1. purple gold (Fm-3m), neutral missing aluminum atom, removed Al referred to the pure element: r2SCAN (remark: not checked against measurements) energy of formation 1.92 eV
2. [GaCl3(OH)]⁻ dissolved in water, tetrahedral, singlet: ωB97M-V/SMD//B3LYP-D4 with no outer waters lowest Ga–Cl WBI 0.77, max. WBI(Ga–Cl) 0.79, Wiberg bond order of the Ga–hydroxide bond 0.67
3. O vacancy near the amorphous Al2O3/amorphous In3GaZn2O8 interface, 1.3 Å into the amorphous In3GaZn2O8 from interface 1: HSE06 (remark: one site in one model; shallow levels aren't counted; a nearby site is lower; a lower state of another sort isn't counted; a lower structure may be missing) charge state stable throughout the band gap of amorphous In3GaZn2O8 2 e
4. IGZO (P2/m), rhenium substituting for gallium, with its cations ordered, net spin 0 μB at charge +4 and 1 μB at charge +3: r2SCAN (remark: one charge would lose its carrier to a band) ΔQ (+4/+3) 2.39 amu^½ Å, maximum atomic displacement between charge states +4 and +3 0.10 Å
5. free pair of neutral lithium and potassium atoms, lowest electronic state found, head-on collision, by centre-of-mass energy: scalar-relativistic r²SCAN (remark: not checked against measurements) distance of closest approach at 1000 eV 0.2437 Å, distance of closest approach at 3000 eV 0.1282 Å
6. P42/nmc-phase ZrO2 whose cation sites are 12.5% Sc and whose O sites are 3.12% vacant, the vacancies compensating the dopant, stress-free, one quasi-random Zr28Sc4O62 cell: r²SCAN+rVV10 (remark: this method missed its lab check; the polar phase is strongly distorted) relative energy with respect to the ferroelectric Pca2_1 phase -13.8 meV per formula unit
7. gas-phase reaction Mo(thd)3 + NH3 → Mo(NH2)(thd)2 + Hthd, thd: 2,2,6,6-tetramethyl-3,5-heptanedionato: ωB97M-V//PBE0-D3(BJ) (remark: not checked against measurements) heat of reaction at 298 K (ΔH, negative if exothermic) 173.5 kJ/mol, free energy change ΔG for the reaction at 298 K, 1 bar 156 kJ/mol, free energy change ΔG for the reaction at 500 K, 1 bar 143 kJ/mol, free energy change ΔG for the reaction at 700 K, 1 bar 129 kJ/mol
8. gas-phase dissociative electron attachment e⁻ + SnMe(NH2) → SnMe + NH2⁻: PBE0-D3(BJ)//ωB97X-D3(BJ) (remark: not checked against measurements) thermodynamic threshold (T = 0 K) 2.61 eV
9. wurtzite GaN (P63mc), Ca on Ga's site next to interstitial H, charge 0, Cs symmetry, local vibrational mode: the highest of 4, mainly a stretch of N-H: r2SCAN v = 0 → 1 transition wavenumber in this mode's one-dimensional anharmonic potential 3265 cm⁻¹, first overtone ν02 (anharmonic) 6373 cm⁻¹, anharmonic fundamental frequency with H replaced by D 2413 cm⁻¹, anharmonic H/D frequency ratio 1.353, relative anharmonic correction to the harmonic frequency -4.5 %
10. gaseous ZrI4, name: zirconium tetraiodide: ωB97M-V//ωB97X-D3(BJ) Zr 4d character of the excess-electron orbital in the relaxed anion 71 %, I 5p character of the excess-electron orbital in the relaxed anion 21 %, excess-electron orbital weight outside the occupied free-atom shells (relaxed anion) 8 %, r.m.s. radius of the attached electron's orbital in the geometry-optimised anion 1.9 Å
11. dissociation of adsorbed MoI into adsorbed Mo and I on Mo(110): RPBE//rev-vdW-DF2 (remark: this method puts whole depositions too far uphill) ΔE of reaction with adsorbates at infinite separation -0.15 eV
12. diamond cubic silicon, defect pair of a substitutional zinc atom and a substitutional arsenic atom, charge +1, spin 1, about C3v symmetry, nucleus: Si with 4 Si at 2.35 to 2.36 Å, 7.7 Å from the atom with the most spin, mean of 6 alike: HSE06 (remark: the ground state is unsure; probably depends on the cell's size; the isotropic part lacks core polarization) isotropic hyperfine constant a(²⁹Si) -1.22 MHz, anisotropic HF interaction constant b for ²⁹Si (defined by A∥ = a + 2b) -1.14 MHz
13. gas-phase reaction MoCl4(PMe3)2 + NH3 → MoCl3(NH2)(PMe3)2 + HCl: ωB97M(2)//PBE0-D3(BJ) (remark: not checked against measurements; a lower saddle may have been missed; the barrier from the reactants' complex may be much higher) one-step activation enthalpy at 298 K relative to the separated reactants 57.4 kJ/mol
14. unsupported (001) nanosheet comprising 4 cationic layers of orthorhombic Pca21-Hf0.5Zr0.5O2, polar axis c, Hf and Zr in alternate planes, with 1 × (OH⁻ added on the positive face and H⁺ added on the negative face) per 26 Å² cell: r²SCAN+rVV10 (remark: not checked against measurements) d_1,2 (cation layers numbered from the P+ surface) 2.426 Å, d_2,3 (cation layers numbered from the P+ surface) 2.532 Å, d_3,4 (cation layers numbered from the P+ surface) 2.487 Å
15. the reaction IrCl(CO)3(g) + SiH3CH3(g) → IrSi(s) + 3 CO(g) + H2(g) + CH3(g) + HCl(g): CCSD(T) with measured sublimation enthalpies and rev-vdW-DF2's formation energy of the solid 298 K reaction enthalpy 1.76 eV
16. O-site N in amorphous In-Zn mixed oxide ([In]:[Zn] = 1:2), at an O site originally bonded to Zn at 1.95 Å, Zn at 1.98 Å, In at 2.17 Å, In at 2.28 Å, Fermi level at the conduction band minimum, against ½N2 and ½O2: DD-PBE0 (remark: a learned potential made the glass; not checked against measurements, and a related check on crystals missed; a single hole may be bound too weakly; one site in one model) E^f (q = 0) 4.78 eV